{"formula": "amorphous InGaZnO4", "case": "O atom (bonded to 2 In, 1 Ga and 1 Zn; to 1 In, 1 Ga and 1 Zn without the defect; 3.98 Å from the defect) at interstitial H (charge -1; as a hydroxyl; nearest metals In at 2.6 Å, Zn at 2.6 Å, Ga at 2.7 Å, In at 2.7 Å and In at 2.7 Å)", "xc": "r2SCAN", "remark": "not checked against measurements; a learned potential made the glass; metals trap two of the electrons, and in HSE06 such forms are almost never as stable as charge +1; without the cell's charged background, about 0.2 eV higher per unit of positive charge; with the core hole its sign may differ", "initial-state oxygen 1s core-electron binding energy minus its mean value in the film without defects [eV]": -0.31, "ΔEB(O 1s, initial state) with respect to the same site in the defect-free cell [eV]": 0.43}
{"formula": "the second transition state in the aqueous oxidation of the Si-As bond of Si(OH)3-AsH2 (a cluster model of arsenic-doped silicon) by HO2⁻", "case": "3 further explicit waters, etchant at 1 mol/L, multistep oxidation; at this point: As-O forms, Si-As breaks, O-O breaks and H transfer", "xc": "ωB97M-V/SMD//B3LYP-D4", "Wiberg bond order (WBO) of the silicon–arsenic bond to the leaving group": 0.53, "IAO atomic charge at the Si centre [e]": 1.71, "IAO-derived partial atomic charge on the As being displaced [e]": -0.32}
{"formula": "NiAl", "sg": "Pm-3m, #221", "case": "unsupported (100) film with a thickness of 1.29 nm, made, thickness 9 atomic layers, two Al-terminated surfaces, plus an ordered top-side O adlayer, areal density 6.1 at./nm², T = 300 K, I ∥ [011]", "xc": "RPBE on rescaled r2SCAN geometries", "remark": "not checked against measurements", "ballistic conductance per width G/W at -0.2 eV relative to the Fermi level [G₀/nm]": 13.9, "ballistic conductance per width G/W at -0.1 eV relative to the Fermi level [G₀/nm]": 13.7, "ballistic conductance per width G/W at +0.1 eV relative to the Fermi level [G₀/nm]": 14.4, "ballistic conductance per width G/W at +0.2 eV relative to the Fermi level [G₀/nm]": 14.9}
{"formula": "GaP", "case": "point defect Ru_{Ga}, net magnetization 0 μB (q = +1), 1 μB (q = 0)", "xc": "r2SCAN + one-dimensional multiphonon theory with HSE06 coupling", "remark": "other routes probably dominate; such values missed their lab check badly, and real capture can be far faster", "σp (direct multiphonon, 300 K, q = 0) [cm²]": 4e-19}
{"formula": "gaseous Si(SiH3)3", "case": "name: tris(silyl)silicon", "xc": "ωB97X-D3(BJ)", "zero-point energy correction [eV]": 2.080}
{"formula": "vitreous Si₄O₅N₂", "case": "one CO2 molecule, at the migration bottleneck of one glass model, inside a ring with 8 Si, 3 N and 5 O members, centred 1.88 Å from the nearest atom before gas insertion, tightest contact 2.39 Å from guest C to host O", "xc": "r2SCAN on r2SCAN+rVV10 geometries", "remark": "not checked against measurements; a learned potential made the glass; for the intact gas, which may also react with the glass", "ETS − E_gas for permeation (TS: highest point of the easiest path through the glass, gas: free-gas reference state) [eV]": 1.40, "Ea for diffusion (highest transition state on the easiest route through the glass vs. the most stable site) [eV]": 1.36}
{"formula": "amorphous 2:1:1 indium-gallium-zinc oxide", "case": "O atom (bonded to 2 In and 1 Ga; 3.27 Å from the defect) at interstitial H (charge -1; as H on metal; nearest metals In at 1.8 Å, Ga at 2.4 Å, In at 2.6 Å, In at 3.2 Å and Zn at 3.4 Å)", "xc": "HSE06 on r2SCAN geometries", "remark": "such values missed their lab check; a learned potential made the glass; usually not the lowest form at this charge; includes a lasting rearrangement of the glass", "¹⁷O C_Q [MHz]": 5.84}
{"formula": "uncovered (110) face of molybdenum", "case": "C atom (bonded to 3 F and C; C-F 1.34 to 1.36 Å, C-C 1.51 Å) of intact adsorbed hexafluoroacetylacetone (enol), coverage = 0.89/nm2", "xc": "PBEsol ΔSCF on r2SCAN+rVV10 geometries", "remark": "its lab check passed, but had no case like this", "C 1s BE (vs. EF, one-point calibration to experiment) [eV]": 291.35}